DFT results

harmonic transition-state theory on RPBE//rev-vdW-DF2 gives the reaction CH2CHCHCH* + O* → CH2CHCCH* + OH* on Rh(100) a log10 of the site-normalized forward rate constant in s⁻¹ at unit coverages, 200 °C of 0.5, a log10 of the site-normalized forward rate constant in s⁻¹ at unit coverages, 300 °C of 2.6, a log10 of the site-normalized forward rate constant in s⁻¹ at unit coverages, 400 °C of 4.2 and a 300 °C reverse rate constant per site at unit coverages, log10(k/s⁻¹) of -0.8.

rev-vdW-DF2 + harmonic transition-state theory predicts that C out-diffusion at the Si/Ti-terminated C54-TiSi$_{2}$(131) surface (axes a < b < c, 1.4 C atoms/nm², from its most stable site 2.15 to 4.3 Å deep to that up to 2.15 Å deep) (remark: not checked against measurements) has a log₁₀ rate constant (s⁻¹) at 200 °C of 6.5, a log₁₀ rate constant (s⁻¹) at 300 °C of 7.6 and a log₁₀ rate constant (s⁻¹) at 400 °C of 8.5.

HSE06 (partly with r2SCAN force constants) + T-matrix and Boltzmann transport predicts that As substituting for Zn in zinc selenide (defects of charge +1, ignoring scattering from mobile carriers) (remark: the same calculation in r2SCAN missed its lab check on dopants that give free carriers; the defect's scattering is probably a little low; from a small supercell, whose images affect the defect strongly) has a defect concentration at which κ$_{latt}$(300 K) is 10% below its defect-free value of 8.3e+18 cm⁻³ and a defect concentration at which κ$_{latt}$(300 K) is 50% below its defect-free value of 1.5e+20 cm⁻³.

RPBE//rev-vdW-DF2 predicts that the transfer of one hydrogen atom from HCHO* to the surface, leaving HCO*, on Ir(111) initially covered with 1.9 EtCp groups/nm² (lateral cell area: 1.61 nm²) (remark: the saddle is mainly another motion than the bond's breaking; the clean surface's cell may differ in width; the clean surface's value is doubtful) has a change in apparent activation energy relative to the clean surface, both measured from the gas phase of 0.31 eV.